Computed values

- YLuO3 (space group R3c), (11-20) surface, 5.7 Å film: DFT-PBEsol electron affinity 2.07 eV
- CdSnO3 (space group Pnma), (100) surface, 11.2 Å film: HSE03 electron affinity 4.89 eV
- tetragonal rubidium aluminate (RbAlO$_{2}$) (space group I$\bar{4}$2d, tetragonal), (110) facet, slab thickness = 4.0 Å: HSE12s electron affinity 1.56 eV
- orthorhombic magnesium orthogermanate (Mg$_{2}$GeO$_{4}$) (space group Fddd, orthorhombic), (001) facet, slab thickness = 5.4 Å: DFT-r2SCAN electron affinity 3.33 eV
- Pb$_{2}$CaTe$_{3}$, (010) surface slab, thickness ≈ 10 Å, Sr substituted for the outermost Ca: DFT-HSE06 electron affinity 3.06 eV
- tetragonal In$_{5}$P$_{2}$As$_{3}$ (space group I$\bar{4}$m2, tetragonal), (100) facet, slab thickness = 4.2 Å: HISS electron affinity 3.32 eV
- rhombohedral tin sesquiselenide (Sn$_{2}$Se$_{3}$) (space group R$\bar{3}$c, rhombohedral), (0001) facet, slab thickness = 6.5 Å: TM electron affinity 4.32 eV
- monoclinic HgCd$_{2}$Se$_{2}$Te (space group Cm, monoclinic), (010) facet, slab thickness = 11.0 Å: DFT-PBEsol electron affinity 4.48 eV